Computed values

Crystal & Symmetry & Case & Functional & Surface energy [J/m^2] \\
\hline
InGa2As3 & C2221 & (110) surface, 11.0 Å film & PET-OMAD-S (machine-learned potential) & 0.79 \\
ClF₂Na(10-10) slab & R-3m & film thickness 5.4 Å & DFT-LDA & 0.47 \\
BaPtGa & P4/nmm & (100) surface, 6.9 Å film & SevenNet-l3i5 (machine-learned potential) & 0.52 \\
Ge₂IrPt(0 0 1) slab & P2₁/m & film thickness 12.4 Å & PET-OMat-S (machine-learned potential) & 1.15 \\
N₂NaTa(1 1 0) slab & I-42d & film thickness 11.3 Å & r²SCAN+D3(BJ)-ATM & 2.15 \\
RhRu₄Ti₅(1 1 0) slab & P4/mmm & film thickness 8.6 Å & r2SCAN meta-GGA & 2.55 \\
GeIrMg(1 0 0) slab & P4/nmm & film thickness 6.1 Å & DFT (PBEsol) & 1.41 \\
Cu5Al & P-62m & (10-10) surface, 15.3 Å film & EAM (force field) & 1.53 \\